DFT results

Q: What does HSE06 give for Pt substituting for Cu (site 2 of 3) in Y6PdCu5 (Cmmm) (1 in 15)?
A: The substitution energy E_sub is -2.31 eV.